Simulation summary

* breakup of free CF3CHO⁺ into the HCO⁺ fragment ion and its neutral partner CF3, parent molecule: trifluoroacetaldehyde: ωB97M-V//ωB97X-D3(BJ) (remark: not checked against measurements) dissociation energy at 0 K 0.73 eV
* quartz (silica) (P3221), point defect Ag_i, N↑ − N↓ equivalent to 1 μB at q = 0 and 0 μB at q = -1, higher-lying local minimum at q = -1: HSE06 + one-dimensional multiphonon theory (remark: one charge is never the lowest (negative U); near or past the s-wave limit, so it only shows fast capture; such values missed their lab check badly, and real capture can be far faster) direct multiphonon-emission cross section for conduction-band electron capture at 300 K, q = 0 4.2e-14 cm², direct multiphonon-emission cross section for conduction-band electron capture at 150 K, q = 0 4.5e-14 cm², direct multiphonon-emission cross section for conduction-band electron capture at 450 K, q = 0 4.4e-14 cm², direct multiphonon rate coefficient for electron capture at T = 300 K into the defect with initial charge q = 0 7e-07 cm³/s, local Arrhenius activation energy of the electron-capture cross-section σn at about 300 K, trap charge 0 before capture 0.00 eV